Calculated properties

| formula | symmetry | functional | lattice parameter a [Å] | unit cell dimension b [Å] | c lattice constant [Å] |
|---|---|---|---|---|---|
| Cu3AsS3Se | No. 8 | DFT (r2SCAN) | 7.572 | 7.510 | 6.506 |